rhombohedral SnGe3(11-20) slab (R3m), 10.6 Å film with H-terminated surfaces
functional: RPBE
calculated band gap Eg: 0.5 eV

Cu2InAlO4 (C2/m)
functional: GGA-PBE
lowest optical-branch frequency at the BZ center (negative for an imaginary mode): 100.1 cm^-1